First-principles data

Crystal; Case; Functional; Remark; Mean bond length of F bound to 1 cation (at the face with the lower vacuum level) [Å]; Mean Bader charge of F bound to 1 cation (at the face with the lower vacuum level) [e]; Mean bond length of oxygen with 3 cation neighbours on the face of lower vacuum level E_vac [angstrom]; Average Bader charge Q_B of oxygen with 3 neighbouring cations at the face where the vacuum level is lower [e]; Mean bond length of OH with 2 nearest-neighbour cations at the face of lower vacuum energy [angstrom]; ⟨q_Bader⟩ for OH coordinated by 2 cations on the lower-E_vac surface [e]
freestanding Hf0.5Zr0.5O2 membrane with (110) faces and 8 cation layers, derived from the monoclinic P21/c polymorph; Hf and Zr in alternate planes, with 1 HF taken up on each face per 38 Å² cell; r2SCAN+rVV10; "not checked against measurements; sensitive to the arrangement of H"; 1.93; -0.73; 2.09; -1.30; 2.17; -0.69